mTASK run on ScIn3Se4Te2 (space group Cm) finished: computed band gap = 0.7 eV
LAK run on ordered Mg0.5Hg0.5O (space group R-3m, #166), at p = 8 GPa finished: computed band gap = 2.4 eV
HSE12 run on Sn2AlNbO6 (space group Pmm2, #25) finished: computed band gap = 2.4 eV
DFT-LDA run on ZrPd3Au2 (space group Cmmm, #65) finished: computed band gap = 0.0 eV